Computed values

NaI(100) deposited on MgTe(10-10) was studied in r2SCAN+rVV10 with HSE06 band edges, where its E_v(film) - E_v(substrate) equals -0.969 eV and its E_c(film) - E_c(substrate) equals 0.387 eV.
Within r2SCAN+rVV10 with HSE06 band edges, hexagonal GaN(11-20) deposited on Ba3V2O8(0001) is found to have an E_v(film) - E_v(substrate) of 2.14 eV and an E_c(film) - E_c(substrate) of -0.00529 eV.
Within r2SCAN+rVV10 with HSE06 band edges, P-3m1 La2O3(0001) on R-3m KErS2(0001) (remark: 4f levels left out) is found to have an E_v(film) - E_v(substrate) of -2.79 eV and an E_c(film) - E_c(substrate) of -0.717 eV.
Within r2SCAN+rVV10 with HSE06 band edges, BaWO4(001) deposited on BaZnF4(010) is found to have an E_v(film) - E_v(substrate) of 1.34 eV and an E_c(film) - E_c(substrate) of 0.386 eV.
Fm-3m LiCl(100) on I4/mmm Ca2ZnN2(001), fit 2 was studied in r2SCAN+rVV10 with HSE06 band edges, where its E_v(film) - E_v(substrate) equals -4.85 eV and its E_c(film) - E_c(substrate) equals 1.44 eV.
SrTiO3(110) deposited on orthorhombic CaSnO3(001), lattice match 3 was studied in r2SCAN+rVV10 with HSE06 band edges, where its E_v(film) - E_v(substrate) equals 0.443 eV and its E_c(film) - E_c(substrate) equals -0.429 eV.
monoclinic HfO2(11-1) deposited on Ag2GeS3(110), lattice match 2 was studied in r2SCAN+rVV10 with HSE06 band edges, where its E_v(film) - E_v(substrate) equals -2.14 eV and its E_c(film) - E_c(substrate) equals 1.90 eV.
Within r2SCAN+rVV10 with HSE06 band edges, TiO2(100) (P4_2/mnm) deposited on Ca2AsI(10-14) is found to have an E_v(film) - E_v(substrate) of -2.46 eV and an E_c(film) - E_c(substrate) of -1.19 eV.
CdTe(100) deposited on Mg2NF(001) was studied in r2SCAN+rVV10 with HSE06 band edges, where its E_v(film) - E_v(substrate) equals 0.780 eV and its E_c(film) - E_c(substrate) equals -1.60 eV.
NaCl(110) deposited on NdAlO3(10-14), lattice match 2 was studied in r2SCAN+rVV10 with HSE06 band edges (remark: 4f levels left out), where its E_v(film) - E_v(substrate) equals -0.945 eV and its E_c(film) - E_c(substrate) equals 0.0639 eV.
AlSb(100) deposited on CuInTe2(001), lattice match 3 was studied in r2SCAN+rVV10 with HSE06 band edges, where its E_v(film) - E_v(substrate) equals -0.398 eV and its E_c(film) - E_c(substrate) equals 0.325 eV.
Within r2SCAN+rVV10 with HSE06 band edges, P42/mnm GeO2(100) on I4/mcm KN3(112) is found to have an E_v(film) - E_v(substrate) of -1.80 eV and an E_c(film) - E_c(substrate) of -3.57 eV.